Simulation summary

regular Zn-O bond near the a-Al₂O₃/a-InGaZn₄O₇ interface, 0.2 Å into the amorphous Al2O3 from interface 1, total charge 0, reaction: among the atoms of Zn-O + HF, a step that breaks Zn-O, O-H, O-Al, Al-O, Al-O, Al-O, Al-O and F-H and forms Ga-O, O-Al, O-Al, O-Al, Al-O, Al-F, Al-O, Al-O, Al-O, Al-F, Al-O and O-H by RPBE (remark: one path at one site in one model; an end point may not be fully relaxed; the products have a lower arrangement; not checked against measurements) => EFS relative to neutral site + HF(g) 0.72 eV